Computed values

compound  symmetry  system  theory  remark  result  lab value
tetragonal YAu2Si2  I4/mmm, No. 139  As_Si, 1 in 10  DFT-PBEsol  -  density of states within about 0.4 eV of the Fermi energy 0.251 states/eV per atom  -
trigonal HfTi4S10  P-3m1, No. 164  neutral Va_S (site 3 of 5), 45-atom cell  rVV10  -  density of states within about 0.4 eV of the Fermi energy 0.382 states/eV per atom  -
trigonal LaPdSn  P31m, No. 157  neutral Pd_Sn, 27-atom cell, from the pure elements  hybrid DFT (HSE06)  doubtful: it includes the strain energy of another functional's geometry  formation energy E_f 0.76 eV  -
Co2Ag2Cu  R3m  neutral Co vacancy (next to 3 Ag, 6 Co and 3 Cu), 35-atom cell, from the pure elements  DFT (r2SCAN)  -  formation energy E_f 1.00 eV  -
triclinic GaAl3N4  P-1, No. 2  neutral Va_N (site 2 of 5), 32-atom cell  DFT (r2SCAN)  -  average displacement of first-nearest-neighbor atoms away from the defect site -0.005 Å; largest host-atom relaxation distance 0.022 Å  -
orthorhombic Ag3SnSe4  Fmm2, No. 42  -  DFT (r2SCAN)  -  unit-cell edge length a 8.482 Å; b 8.487 Å; unit-cell edge length c 12.09 Å; theoretical density 5.788 g/cm^3; mean NN distance 2.585 Å; average distance between Sn and its 4 nearest neighbours 2.566 Å  -
rhombohedral K4MnBr6  R-3c, No. 167  neutral Va_Mn, 44-atom cell  DFT (r2SCAN)  -  total spin magnetic moment of the cell 13 μ_B; maximum site-projected spin moment 4.548 μ_B  -
tetragonal V3CoNi2  P4/mmm, No. 123  -  OFR2  doubtful: it includes the strain energy of another functional's geometry  heat of formation -0.18 eV atom⁻¹  -
orthorhombic In4Se3S  Pmm2, No. 25  neutral Li_i, 32-atom cell  rVV10  -  calculated HOMO-LUMO energy gap ΔEHL 0.000 eV  -
tetragonal TaW4  I4/m, No. 87  -  r2SCAN-L  doubtful: it includes the strain energy of another functional's geometry  heat of formation -0.07 eV atom⁻¹  -
(010) monoclinic ZrO2 surface  C2/m, No. 12  11.8 Å film  DFT (r2SCAN)  -  surface energy 1.44 J m-2  ZrO2 (phase not stated): mean surface energy = 0.6 J/m²
LiCdPSe4  I-4  -  DFT (r2SCAN)  -  unit-cell edge length a 6.274 Å; unit-cell edge length c 9.678 Å  -